1. KSr₃Ti₂Ta₂O₁₂ [P4/mmm, #123]: DFT-r2SCAN formation energy from the elements -3.28 eV atom⁻¹
2. PtHfTe₄ [P2₁/m, #11]: vdW-DF3-opt2 formation energy from the elements -0.54 eV atom⁻¹